Calculated properties

clean Ru(0001), tetrakis(tert-butoxo)hafnium adsorbed on a full inhibitor layer of butylphosphonic acid (bound by BuPO3H2 → PC4H10O3* + ½ H2; 5.7 per nm²), less one molecule per cell,, 1.57 nm² of surface per supercell by optB88-vdW//r²SCAN+rVV10 (remark: not checked against measurements; the reference layer relaxed to a lower form) → adsorption energy of the intact molecule, negative when bound -1.21 eV
amorphous Si3N4 with 4.3 F and 4.3 NH per nm², butanethiol adsorbed, 1.16 nm² cell by r²SCAN+rVV10 (remark: not checked against measurements; one patch of a glass that a learned potential made; the slab has a lower form) → adsorption energy of the intact molecule, negative when bound -0.70 eV
AlN(0001) with 3/4 ML NH2 and 1/4 ML NH3 on the top-layer Al atoms, bis(ethylcyclopentadienyl)ruthenium adsorbed, 1.00 nm² of surface per supercell by r²SCAN+rVV10 (remark: not checked against measurements; crowded by its periodic images; the polar slab has an unscreened field) → adsorption energy of the intact molecule, negative when bound -0.82 eV
a-Ta2O5 (4.7 OH/nm²), bis(ethylcyclopentadienyl)ruthenium adsorbed on a full inhibitor layer of butylphosphonic acid (bound by BuPO3H2 + OH* → PC4H10O3* + H2O; 4.7 per nm²), less one molecule per cell,, 1.27 nm² of surface per supercell by ωB97M-V//r²SCAN+rVV10 (remark: not checked against measurements; one patch of a glass that a learned potential made; the reference layer relaxed to a lower form; the slab has a lower form) → adsorption energy of the intact molecule, negative when bound -0.88 eV
amorphous Al2O3 with 7.2 OH per nm², MoCl5 adsorbed on a full inhibitor layer of HCOOH (bound by HCOOH + OH* → CHO2* + H2O; 4.5 per nm²), less one molecule per cell,, 1.11 nm² cell by rev-vdW-DF2//r²SCAN+rVV10 (remark: not checked against measurements; one patch of a glass that a learned potential made; the slab has a lower form) → adsorption energy of the intact molecule, negative when bound -1.30 eV
a-InGaZnO4 (6.9 OH/nm²), tetrakis(dimethylamido)hafnium adsorbed on a full inhibitor layer of (dimethylamino)trimethylsilane (bound by SiMe3(NMe2) + H* → SiC3H9* + C2H7N; 3.4 per nm²), 1.16 nm² of surface per supercell by HSE06-D3(BJ)//r²SCAN+rVV10 (remark: not checked against measurements; one patch of a glass that a learned potential made; the slab has a lower form) → adsorption energy of the intact molecule, negative when bound -0.68 eV
bare Mo(110), Mo(CO)6 adsorbed on a full inhibitor layer of 1,2,4-triazole (bound by triazole → C2H3N3*; 2.6 per nm²), 1.54 nm² cell by rev-vdW-DF2//r²SCAN+rVV10 (remark: not checked against measurements) → adsorption energy of the intact molecule, negative when bound -0.49 eV
amorphous SiO2 with 4.1 OH per nm², HfI4 adsorbed on a full inhibitor layer of (dimethylamino)trimethylsilane (bound by SiMe3(NMe2) + H* → SiC3H9* + C2H7N; 2.8 per nm²), less one molecule per cell,, 1.45 nm² cell by r²SCAN+rVV10 (remark: not checked against measurements; one patch of a glass that a learned potential made; the slab has a lower form) → adsorption energy of the intact molecule, negative when bound -0.70 eV
a-HfO2 (6.7 OH/nm²), HfCl4 adsorbed on a full inhibitor layer of 3-hexyne (bound by hexyne + H* → C6H11*; 2.5 per nm²), 1.19 nm² of surface per supercell by ωB97M-V//r²SCAN+rVV10 (remark: not checked against measurements; one patch of a glass that a learned potential made) → adsorption energy of the intact molecule, negative when bound -1.99 eV
Si(100)-(2×1), with one H on each dimer atom, HfCl4 adsorbed on a full inhibitor layer of butylphosphonic acid (bound by BuPO3H2 + H* → PC4H10O3* + H2; 5.1 per nm²), 1.18 nm² cell by optB88-vdW//r²SCAN+rVV10 (remark: not checked against measurements) → adsorption energy of the intact molecule, negative when bound -0.57 eV
bare W(110), bis(ethylbenzene)molybdenum adsorbed on a full inhibitor layer of ethanol (bound by EtOH → C2H5O* + ½ H2; 6.7 per nm²), 1.48 nm² cell by r²SCAN+rVV10 (remark: not checked against measurements) → adsorption energy of the intact molecule, negative when bound -0.73 eV
bare TiN(100), tricarbonyl(2,3-dimethylbutadiene)ruthenium adsorbed on a full inhibitor layer of ethanol (bound by EtOH → C2H5O* + ½ H2; 6.7 per nm²), less one molecule per cell,, 1.78 nm² cell by optB88-vdW//r²SCAN+rVV10 (remark: not checked against measurements; its electronic state is in doubt) → adsorption energy of the intact molecule, negative when bound -0.78 eV
clean Cu(111), methoxo(methyl)bis(methylcyclopentadienyl)hafnium adsorbed on a full inhibitor layer of acetylacetone (enol) (bound by Hacac → C5H7O2* + ½ H2; 2.7 per nm²), less one molecule per cell,, 1.48 nm² of surface per supercell by optB88-vdW//r²SCAN+rVV10 (remark: not checked against measurements) → adsorption energy of the intact molecule, negative when bound -1.34 eV
4H-SiC(0001) with 1 ML of H (one atop each surface Si), bis(cyclopentadienyl)ruthenium adsorbed, 0.98 nm² of surface per supercell by r²SCAN+rVV10 (remark: not checked against measurements; on the hexagonally stacked one of this polytype's two terraces) → adsorption energy of the intact molecule, negative when bound -0.40 eV
hydroxylated monoclinic ZrO2(-111), with 4.5 bridging OH per nm², carrying the product of O-H* + Ru(tmm)(CO)3 → O-Ru(CO)3(tmm·H)*, H2 adsorbed, 1.33 nm² of surface per supercell by ωB97M-V//r²SCAN+rVV10 (remark: not checked against measurements) → adsorption energy of the intact molecule, negative when bound -0.16 eV
Cu2O(100) model of the Cu native oxide, with 5.6 bridging OH sites per nm², HfCl4 adsorbed on a full inhibitor layer of bis(dimethylamino)dimethylsilane (bound by SiMe2(NMe2)2 + H* → SiC4H12N* + C2H7N; 1.4 per nm²), 1.43 nm² of surface per supercell by rev-vdW-DF2//r²SCAN+rVV10 (remark: not checked against measurements) → adsorption energy of the intact molecule, negative when bound -1.21 eV